Calculated properties

gaseous EtCHO, name: propanal; binary-encounter-Bethe (BEB) theory on G0W0 levels//ωB97X-D3(BJ) (remark: not checked against measurements); electron-impact TICS at 100 eV 9.30 Å²; electron-impact TICS at 200 eV 7.57 Å²; electron-impact TICS at 500 eV 4.53 Å²; electron-impact TICS at 1000 eV 2.77 Å²
gaseous FeOF, name: fluorooxoiron; binary-encounter-Bethe (BEB) theory on Hartree-Fock orbitals with an ωB97M-V threshold (remark: not checked against measurements; its ionization threshold is unsure; a ground state's spin is unsure); electron-impact TICS at 100 eV 5.62 Å²
gaseous WEtCl5, name: pentachloro(ethyl)tungsten; binary-encounter-Bethe (BEB) theory on G0W0 levels//ωB97X-D3(BJ) (remark: not checked against measurements); electron-impact TICS at 100 eV 27.3 Å²; electron-impact TICS at 200 eV 21.1 Å²; electron-impact TICS at 500 eV 12.1 Å²; electron-impact TICS at 1000 eV 7.27 Å²
gaseous GeCl3Br, name: bromotrichlorogermane; binary-encounter-Bethe (BEB) theory on G0W0 levels//ωB97X-D3(BJ) (remark: not checked against measurements); electron-impact TICS at 100 eV 15.9 Å²; electron-impact TICS at 200 eV 12.1 Å²; electron-impact TICS at 500 eV 6.83 Å²; electron-impact TICS at 1000 eV 4.07 Å²
gaseous WCl5(OEt), name: pentachloro(ethoxo)tungsten; binary-encounter-Bethe (BEB) theory on G0W0 levels//ωB97X-D3(BJ) (remark: not checked against measurements); electron-impact TICS at 100 eV 28.5 Å²; electron-impact TICS at 200 eV 22.3 Å²; electron-impact TICS at 500 eV 12.9 Å²; electron-impact TICS at 1000 eV 7.78 Å²
gaseous PGMEA, name: 1-methoxy-2-propyl acetate; binary-encounter-Bethe (BEB) theory on G0W0 levels//ωB97X-D3(BJ) (remark: not checked against measurements); electron-impact TICS at 100 eV 20.4 Å²; electron-impact TICS at 200 eV 16.8 Å²; electron-impact TICS at 500 eV 10.1 Å²; electron-impact TICS at 1000 eV 6.20 Å²
gaseous C2F4, name: tetrafluoroethylene; binary-encounter-Bethe (BEB) theory on G0W0 levels//ωB97X-D3(BJ) (remark: not checked against measurements); electron-impact TICS at 100 eV 7.74 Å²; electron-impact TICS at 200 eV 7.14 Å²; electron-impact TICS at 500 eV 4.74 Å²; electron-impact TICS at 1000 eV 3.03 Å²
gaseous n-C4F9, name: nonafluorobutyl radical; binary-encounter-Bethe (BEB) theory on G0W0 levels//ωB97X-D3(BJ) (remark: not checked against measurements); electron-impact TICS at 100 eV 15.9 Å²; electron-impact TICS at 200 eV 14.9 Å²; electron-impact TICS at 500 eV 9.98 Å²; electron-impact TICS at 1000 eV 6.40 Å²
gaseous WCl5(OtBu), name: (tert-butoxo)pentachlorotungsten; binary-encounter-Bethe (BEB) theory on G0W0 levels//ωB97X-D3(BJ) (remark: not checked against measurements); electron-impact TICS at 100 eV 33.9 Å²; electron-impact TICS at 200 eV 26.6 Å²; electron-impact TICS at 500 eV 15.4 Å²; electron-impact TICS at 1000 eV 9.28 Å²
gaseous SnCl4(py), name: tetrachloro(pyridine)tin; binary-encounter-Bethe (BEB) theory on G0W0 levels//ωB97X-D3(BJ) (remark: not checked against measurements); electron-impact TICS at 100 eV 28.9 Å²; electron-impact TICS at 200 eV 22.4 Å²; electron-impact TICS at 500 eV 12.9 Å²; electron-impact TICS at 1000 eV 7.75 Å²
gaseous TiF4(PH3), name: tetrafluoro(phosphine)titanium; binary-encounter-Bethe (BEB) theory on G0W0 levels//ωB97X-D3(BJ) (remark: not checked against measurements); electron-impact TICS at 100 eV 12.2 Å²; electron-impact TICS at 200 eV 10.7 Å²; electron-impact TICS at 500 eV 6.83 Å²; electron-impact TICS at 1000 eV 4.29 Å²
gaseous AcOH, name: acetic acid; binary-encounter-Bethe (BEB) theory on G0W0 levels//ωB97X-D3(BJ) (remark: not checked against measurements); electron-impact TICS at 100 eV 8.01 Å²; electron-impact TICS at 200 eV 6.75 Å²; electron-impact TICS at 500 eV 4.15 Å²; electron-impact TICS at 1000 eV 2.56 Å²